## amorphous 2:3:1 indium-gallium-zinc oxide, O atom (bonded to 1 Ga and 3 Zn; 3.26 Å from the defect) at an O vacancy (charge +2; the missing O was bonded to 1 In, 2 Ga and 1 Zn; nearest metals Ga at 1.9 Å, Ga at 2.2 Å, Zn at 2.3 Å, In at 2.7 Å and Ga at 3.0 Å)
HSE06 on r²SCAN geometries results
remark: such values missed their lab check; a learned potential made the glass
quadrupole coupling C_Q of ¹⁷O: -1.76 MHz

## a-InGaZnO4 (low density, 4.75 g/cc), O atom (bonded to 1 In, 1 Ga and 1 Zn at 1.81 to 2.14 Å), pristine, quenched model 4
HSE06 on r²SCAN geometries results
remark: such values missed their lab check; a learned potential made the glass
quadrupole coupling C_Q of ¹⁷O: 5.70 MHz

## amorphous 1:3:2 indium-gallium-zinc oxide, O atom (bonded to 1 In, 1 Ga and 2 Zn; 3.34 Å from the defect) at an O vacancy (charge +2; the missing O was bonded to 2 In and 1 Zn; nearest metals In at 2.2 Å, In at 2.5 Å, Zn at 2.7 Å, Ga at 3.4 Å and Ga at 3.5 Å)
r2SCAN results
remark: such values missed their lab check; a learned potential made the glass; includes a lasting rearrangement of the glass; the sign means little, as η is near 1
quadrupole coupling C_Q of ¹⁷O: -1.77 MHz
field-gradient asymmetry η: 0.91

## amorphous 2:1:1 indium-gallium-zinc oxide, O atom (bonded to 1 In, 1 Ga and 2 Zn at 1.83 to 2.19 Å), pristine, quenched model 4
LAK on r²SCAN geometries results
remark: such values missed their lab check; a learned potential made the glass
quadrupole coupling C_Q of ¹⁷O: -0.78 MHz

## amorphous 1:3:6 indium-gallium-zinc oxide, O atom (bonded to 1 Ga and 3 Zn; 3.16 Å from the defect) at an O vacancy (charge +2; the missing O was bonded to 1 Ga and 3 Zn; nearest metals Zn at 1.9 Å, Zn at 2.4 Å, Ga at 2.8 Å, Zn at 3.0 Å and Zn at 3.1 Å)
HSE06 on r²SCAN geometries results
remark: such values missed their lab check; a learned potential made the glass
quadrupole coupling C_Q of ¹⁷O: 1.63 MHz

## non-crystalline In-Ga oxide of metal composition In:Ga = 3:1, O atom (bonded to 3 In and 1 Ga; 2.70 Å from the defect) at interstitial H (charge -1; as a hydroxyl; nearest metals In at 2.6 Å, Ga at 2.8 Å, Ga at 2.8 Å, In at 2.9 Å and Ga at 3.0 Å)
LAK on r²SCAN geometries results
remark: such values missed their lab check; a learned potential made the glass; it may ionize in a larger cell; metals trap two of the electrons, and in HSE06 such forms are almost never as stable as charge +1; the sign means little, as η is near 1
quadrupole coupling C_Q of ¹⁷O: -2.51 MHz

## non-crystalline Ga-Zn oxide of metal composition Ga:Zn = 1:2, O atom (bonded to 1 Ga and 3 Zn; 3.81 Å from the defect) at an O vacancy (charge +2; the missing O was bonded to 4 Zn; nearest metals Zn at 2.2 Å, Zn at 2.6 Å, Zn at 3.0 Å, Ga at 3.1 Å and Zn at 3.2 Å)
HSE06 on r²SCAN geometries results
remark: such values missed their lab check; a learned potential made the glass
quadrupole coupling C_Q of ¹⁷O: 2.26 MHz

## amorphous In-Ga-Zn oxide (In:Ga:Zn = 5:1:6), O atom (bonded to 1 In and 3 Zn; 3.29 Å from the defect) at an O vacancy holding two H (charge +2; as one H on metal and a hydroxyl; the missing O was bonded to 1 In and 3 Zn; nearest metals Zn at 1.8 Å, In at 2.0 Å, Zn at 2.4 Å, Zn at 2.4 Å and In at 3.6 Å)
LAK on r²SCAN geometries results
remark: such values missed their lab check; a learned potential made the glass; includes a lasting rearrangement of the glass
quadrupole coupling C_Q of ¹⁷O: -1.72 MHz

## amorphous form of Ga2O3, O atom (of a hydroxyl; neighbours Ga at 1.94 Å (which has 5 O), Ga at 1.97 Å (5 O); H at 0.968 Å; 0.97 Å from the defect) at interstitial H (charge +1; as a hydroxyl; nearest metals Ga at 2.4 Å, Ga at 2.5 Å, Ga at 3.0 Å, Ga at 3.3 Å and Ga at 3.4 Å)
LAK on r²SCAN geometries results
remark: such values missed their lab check; a learned potential made the glass; the sign means little, as η is near 1
quadrupole coupling C_Q of ¹⁷O: 7.58 MHz
field-gradient asymmetry η: 0.99

## non-crystalline In-Zn oxide of metal composition In:Zn = 1:3, O atom (bonded to 1 In and 3 Zn at 1.93 to 2.11 Å), pristine, quenched model 2
r2SCAN results
remark: such values missed their lab check; a learned potential made the glass; the sign means little, as η is near 1
quadrupole coupling C_Q of ¹⁷O: 2.42 MHz
field-gradient asymmetry η: 0.92

## amorphous 4:1:1 indium-gallium-zinc oxide, O atom (bonded to 2 In and 2 Ga; 3.67 Å from the defect) at an O vacancy holding one H (charge +1; as H on metal; the missing O was bonded to 3 In and 1 Zn; nearest metals In at 2.0 Å, In at 2.2 Å, Zn at 2.3 Å, In at 2.4 Å and Zn at 3.2 Å)
HSE06 on r²SCAN geometries results
remark: such values missed their lab check; a learned potential made the glass
quadrupole coupling C_Q of ¹⁷O: 3.56 MHz

## amorphous 1:2:1 indium-gallium-zinc oxide, O atom (bonded to 1 In, 2 Ga and 1 Zn; 3.08 Å from the defect) at an O vacancy (charge 0; the missing O was bonded to 2 Ga and 1 Zn; nearest metals Ga at 1.5 Å, Ga at 1.6 Å, Zn at 2.1 Å, Zn at 3.4 Å and Ga at 3.5 Å)
HSE06 on r²SCAN geometries results
remark: such values missed their lab check; a learned potential made the glass
quadrupole coupling C_Q of ¹⁷O: 1.56 MHz

## amorphous 2:1:3 indium-gallium-zinc oxide, O atom (bonded to 2 In and 2 Zn; 3.01 Å from the defect) at interstitial H (charge -1; as a hydroxyl; nearest metals In at 2.5 Å, Zn at 2.7 Å, In at 2.8 Å, In at 2.8 Å and In at 3.1 Å)
HSE06 on r²SCAN geometries results
remark: such values missed their lab check; a learned potential made the glass; it may ionize in a larger cell; metals trap two of the electrons, and in HSE06 such forms are almost never as stable as charge +1; includes a lasting rearrangement of the glass
quadrupole coupling C_Q of ¹⁷O: 3.68 MHz

## non-crystalline In-Ga oxide of metal composition In:Ga = 2:1, O atom (bonded to 2 In and 1 Ga at 1.83 to 2.11 Å), pristine, quenched model 2
LAK on r²SCAN geometries results
remark: such values missed their lab check; a learned potential made the glass
quadrupole coupling C_Q of ¹⁷O: 4.05 MHz

## amorphous In-Ga-Zn oxide (In:Ga:Zn = 10:1:1), O atom (bonded to 3 In and 1 Zn; 2.94 Å from the defect) at an O vacancy (charge +2; the missing O was bonded to 3 In and 1 Zn; nearest metals Zn at 2.3 Å, In at 2.3 Å, In at 2.4 Å, In at 2.7 Å and Zn at 3.1 Å)
HSE06 on r²SCAN geometries results
remark: such values missed their lab check; a learned potential made the glass
quadrupole coupling C_Q of ¹⁷O: 3.17 MHz

## amorphous 3:1:1 indium-gallium-zinc oxide, O atom (bonded to 3 In and 1 Ga; 3.73 Å from the defect) at an O vacancy holding one H (charge -1; as H on metal; the missing O was bonded to 2 In and 2 Zn; nearest metals Ga at 1.6 Å, In at 1.6 Å, Zn at 2.1 Å, Ga at 3.2 Å and Zn at 3.4 Å)
HSE06 on r²SCAN geometries results
remark: such values missed their lab check; a learned potential made the glass; it may ionize in a larger cell; metals trap two of the electrons, and in HSE06 such forms are almost never as stable as charge +1
quadrupole coupling C_Q of ¹⁷O: 3.57 MHz